DFT results

Q: What does r2SCAN give for ZrPtGe (space group P$\bar{6}$2m, No. 189)?
A: The density is 11.54 g/cm3, the decomposition energy (negative if stable) is 111 meV per atom, the cohesive energy is 6.10 eV per atom and the density of states at the Fermi energy is 0.38 per eV per atom.

Q: What does LDA give for IrSBr5 (space group P-1)?
A: The computed E$_{g}$ is 0.65 eV.